Computed values

Q: What does r²SCAN-D4/SMD//B3LYP-D4 give for the aqueous oxidation of the Si-Si bond of Si(OH)-Si at a corner of a ten-atom cage cut from silicon and capped with H, as on a (111) face (a cluster model of silicon) by peracetic acid with HF (3 further explicit waters, etchant at 1 mol/L, its parts already together, multistep oxidation) (remark: this method missed its lab check)?
A: The Gibbs free energy barrier at 25 °C (largest rise from the reactants or any preceding minimum) is 67.3 kJ/mol and the per-bond log10 TST rate (rate in s⁻¹) for 1 M preassociated etchant at T = 25 °C is 1.0.

Task: estimate the r²SCAN on r²SCAN+rVV10 geometries result for a Si atom (in Cl5Si2; bonded to 2 Cl and Si, and to O of the surface) of the adsorbed product of the step O-H* + Si2Cl6 → O-Si(SiCl3)Cl2* + HCl (SiCl3 = trichlorosilyl) on OH/H-terminated Ge(100)-(2×1) (one of each per dimer, all OH on the same side of the dimer row) (coverage 0.78 per nm²) (remark: the product may have lower forms).
Answer: Bader effective charge of silicon in the ground state 2.40 e, Bader charge on Si in the core-hole state, including the charge of the hole 1.65 e and Bader electrons gained by the adsorbate upon core-hole creation (overestimates the charge transfer) 0.30